Calculated properties

polar orthorhombic (Pca21) HfO2, (001) film at +1% biaxial strain | r2SCAN+rVV10 | effective coordination number of Hf: 6.8 | mean bond length of Hf: 2.139 Å | effective coordination number of O: 3.4 | mean bond length of O: 2.138 Å